Calculated properties

Compound; Space group; System; Functional; Remark; Result
TiSi₂; Fddd, orthorhombic; free-standing (111) slab, 1.24 nm thick,, cell setting a shortest and c longest, 20 layers thick, Si termination top and bottom with the cut 0.28 Å above the next Si layer, ordered adsorbed O at 4.4 nm⁻² on the top side only, 300 K, current flowing along [11̄0], decomposed by projecting onto atomic spheres; DFT-r2SCAN; partly reconstructed from the ideal cut; "G_layer/G_total (ballistic, layer 18 from the top, Si) 2.8 %; G_layer/G_total (ballistic, layer 19 from the top, Si) 3.4 %; G_layer/G_total (ballistic, layer 20 from the top, Si) 2.5 %"
HfO₂; Pca2₁, orthorhombic; complex of silicon replacing hafnium and titanium replacing hafnium, charge -3, spin 3/2, about C1 symmetry, nucleus: O with 3 Hf at 2.07 to 2.18 Å, 4.56 Å from the atom with the most spin; DD-PBE0 on HSE06 geometries; "a state with opposed spins is lower; the ground state is unsure; the electron may be partly the host's own"; "¹⁷O hyperfine coupling (Axx + Ayy + Azz)/3 -7.77 MHz; ¹⁷O anisotropic hfi parameter (A∥ − a)/2 -1.07 MHz; electric quadrupole interaction constant eQV_zz/h of O-17 1.66 MHz; Voronoi spin population of the atom 0.033 electrons"
amorphous SiO₂ with 4.1 OH groups per square nanometer; -; "reaction O-Si(OMe)3* + H2O → O-Si(OH)(OMe)2* + MeOH (co-reactant's ligand exchange; following O-H* + Si(OMe)4 → O-Si(OMe)3* + MeOH; the grafted Si is bonded to one O of the surface), lateral cell area of 1.45 nm²"; transition-state theory on ωB97M-V//r2SCAN+rVV10 with a CCSD(T) cluster correction; "r2SCAN+rVV10 missed its lab check on barriers; a higher saddle may lie on the way; one patch of a glass that a learned potential made"; "log10 of the rate in s⁻¹ per unoccupied site for gas-phase reactant at 1 Torr crossing the barrier at 100 °C -9.0; log10 of the rate in s⁻¹ per unoccupied site for gas-phase reactant at 1 Torr crossing the barrier at 200 °C -6.9; log10 of the rate in s⁻¹ per unoccupied site for gas-phase reactant at 1 Torr crossing the barrier at 300 °C -5.6; log10 of the rate in s⁻¹ per unoccupied site for gas-phase reactant at 1 Torr crossing the barrier at 400 °C -4.6; log10 k_ads→TS (k in s⁻¹) at 100 °C -3.7; log10 k_ads→TS (k in s⁻¹) at 200 °C -0.7"
self-trapped holes (a peroxide at charge +2) in amorphous Ga-Zn oxide (Ga:Zn = 1:5); -; on atoms within a few Å of an O site at the top of the valence band, originally bonded to Zn at 1.90 Å, Zn at 1.98 Å, Zn at 1.98 Å, Zn at 2.01 Å; HSE06 (relaxed in HSE06); "a learned potential made the glass; not checked against measurements, and a related check on crystals missed; one site in one model; includes a lasting rearrangement of the glass"; "E_CBM - E(+2/+1) 1.39 eV; E_CBM - E(+1/0) 2.04 eV; E(+2/+1) - E_VBM 1.16 eV; E(+1/0) - E_VBM 0.52 eV"
GaAs; F4̄3m, cubic; Au_Ga substitutional defect in the Ga core of a 60° full dislocation, Burgers vector 1/2⟨110⟩, line along ⟨110⟩, glide plane (111), core structure: glide set, with a 5/7 ring and a single period, one defect per 16.0 Å of line; DFT-r2SCAN; -; "nearest-neighbor distance of Au in bulk, q = -1 2.49 Å; Löwdin charge of Au in the bulk, charge state -1 0.67 e; Hirshfeld μ(Au), bulk site, charge state -1 0.20 μB"
Si₀.₅Ge₀.₅(100)-2×1 passivated with one chlorine atom per dimer atom; -; one impact of a neutral 25 eV Xe atom, 0° incidence (along the normal), aimed 0.1 Å from the top Si atom, passing an Cl 1.9 Å above the top at 0.64 Å and an Si at the top at 0.10 Å, slab temperature 0 K, depths from the uppermost host atom, positive into the slab; r2SCAN molecular dynamics; one trajectory, not a mean; "instantaneous slab kinetic energy (t = 1.3 fs) 0.00 eV; instantaneous slab kinetic energy (t = 11.6 fs) 0.00 eV; instantaneous slab kinetic energy (t = 22.3 fs) 0.01 eV; instantaneous slab kinetic energy (t = 33.4 fs) 0.45 eV; instantaneous slab kinetic energy (t = 43.3 fs) 3.97 eV; instantaneous slab kinetic energy (t = 46.2 fs) 5.83 eV"
one adsorbed Cl atom on an Mo(211) substrate; -; -; RPBE; the same calculation in r2SCAN+rVV10 missed its lab check on barriers; "lowest hopping diffusion barrier 0.381 eV; surface migration energy by the hopping mechanism, second easiest direction 0.748 eV"
SiH₂I₂* → SiHI₂* + H* on Cl-precovered Ni/Si-terminated NiSi(111) (6.9 Cl/nm²); -; lateral cell area: 1.16 nm²; rev-vdW-DF2; "this method missed its lab check on clean surfaces' barriers; the layer rearranges into a higher form than its reference, and a lower one may exist"; activation energy of the reverse reaction from the separately adsorbed products 0.52 eV
fluorinated m-ZrO₂(1̄11) with 18.0 F/nm²; -; "reaction Zr* + 4 F* + 2 CH3OH(g) → Zr vacancy + ZrF2(OCH3)2(g) + 2 HF(g) at a top Zr atom (originally bonded to 6 F; already out on the surface, 6.4 Å from its lattice site), rebuilt surface, 1.33 nm² simulation cell"; ωB97M-V//r2SCAN+rVV10; "r2SCAN+rVV10 missed its lab check on which materials etch; the surface has many rebuilt forms, and lower ones may exist; the surface is metastable, as it has a lower form"; energy change of the overall reaction per etched atom 3.32 eV
the first transition state in the aqueous cleavage of the Si-N bond of Si(CH3)2(NH2)-NHSiH3 (a cluster model of SiCN) by HO2⁻ (keeping its O-O bond); -; "3 further explicit waters, etchant at 1 mol/L, associative path; at this point: Si-O forms"; B3LYP-D4/C-PCM; -; "Si–N_LG distance (LG: leaving group) 1.819 Å; magnitude of the imaginary vibrational frequency 103 cm-1; r(Si–O, forming) 2.426 Å; bond angle between the attacking and departing groups 172 deg"
gas-phase dissociative electron attachment e⁻ + Hf(NMe2)3(SMe) → Hf(NMe2)3 + SMe⁻; -; -; B2GP-PLYP-D3(BJ)//ωB97X-D3(BJ); not checked against measurements; 0 K thermochemical threshold energy 2.46 eV
the reaction Ru(CH2CHCHCH2)(PhEt)* → Ru(PhEt)* + CH2CHCHCH2* on Ru(0001) precovered with 7.5 CO per nm²; -; 1.59 nm² cell, PhEt: ethylbenzene; rev-vdW-DF2; "this method missed its lab check on clean surfaces' barriers; a lower path may have been missed; only an estimate, as no saddle converged"; transition-state energy referenced to the vapor-phase reactant -0.27 eV